r²SCAN+rVV10 run on HfSn₂Te₆ (space group C2/m), keeping the Sn₂TiTe₆ lattice finished: calculated band gap = 0.00 eV
hybrid DFT (HSE06) run on Mg₄Ca₂Eu₃Ba₃ (space group I4/mmm) (remark: not the ground state) finished: calculated band gap = 0.00 eV
BEEF-vdW run on YMgNO (space group Pmc2₁) (remark: doubtful) finished: orientationally averaged effective hole mass (harmonic average) = 0.565 m₀
optPBE-vdW run on Al₃NiIrRu (space group P3m1) finished: formation energy = -0.78 eV atom⁻¹
PET-OMat-S+D3(BJ) (machine-learned potential) run on SnHf2S2Se4 (space group C2) finished: atomic volume = 24.1 Å³ per atom
SCAN run on AlGaAs₂ (space group P2₁/m) finished: calculated band gap = 0.49 eV
MACE-MPA-0 (machine-learned potential) run on HfZnIn₂N₄ (space group Pm) finished: atomic volume = 14.9 Å³ per atom
DFT (r2SCAN) run on Hg₂CdS₃ (space group Cmc2₁) finished: formation energy = -0.42 eV atom⁻¹